First-principles data

According to r²SCAN, AlAsInP [P3m1, No. 156] has a ΔEf of -0.51 eV/atom.
At the GGA-PBEsol level, IrO6PtRa [P-31c, No. 163] shows a ΔEf of -1.21 eV/atom.
At the PET-OMAD-S (machine-learned potential) level, Ag2Cu4Al [Imm2] shows a ΔEf of 0.00 eV/atom.
At the GGA-PBEsol level, Cr5MgS8 [F-43m, No. 216] shows a ΔEf of -0.81 eV/atom.
At the SevenNet-l3i5 (machine-learned potential) level, Co4Fe3Ge2 [P-3m1, No. 164] shows a ΔEf of -0.19 eV/atom.
According to LDA, Ba3PbO4 [Cmmm] has a ΔEf of -2.43 eV/atom.
According to RPA@r²SCAN, Ti2TaSiGe5 [C2] has a ΔEf of -0.36 eV/atom.
According to GGA-PBEsol, AgPbI3 [Cmcm] has a ΔEf of -0.54 eV/atom.
According to HSE, BaLaSr4 [Amm2, No. 38] has a ΔEf of 0.11 eV/atom.
According to MACE-MPA-0 (machine-learned potential), Mg3SiO [Imma] (remark: doubtful) has a ΔEf of -1.03 eV/atom.
At the GGA-PBEsol level, La2Mg5Si3 [P4mm, No. 99] shows a ΔEf of -0.39 eV/atom.
According to MS0, CoNi3Pt4 [I4/mmm, No. 139] (remark: doubtful: it includes the strain energy of another functional's geometry) has a ΔEf of -0.23 eV/atom.
At the BEEF-vdW level, CrPt6V [P4/mmm, No. 123] shows a ΔEf of -0.34 eV/atom.
According to r²SCAN+SOC, Bi2SbSc6Se3 [C2/m, No. 12] (remark: doubtful: it includes the strain energy of another functional's geometry) has a ΔEf of -1.35 eV/atom.
According to r²SCAN, Hf5Ta [P-62m, No. 189] has a ΔEf of 0.09 eV/atom.
According to GGA-PBEsol, CuTe8Ti4 [F-43m, No. 216] has a ΔEf of -0.61 eV/atom.